Benchmark for Rb2CdP2Se6 (P21/c)

Density
- calculated, r2SCAN+rVV10: 4.26 g/cm³
- measured: 4.18 g/cm³ (monoclinic, from X-ray cell)

Band gap
- calculated, r2SCAN+rVV10: 2.24 eV
- calculated, HSE: 2.84 eV
- measured: 2.58 eV (monoclinic)
- measured: 2.66 eV (optical gap, monoclinic, single crystal, single-crystal transmission)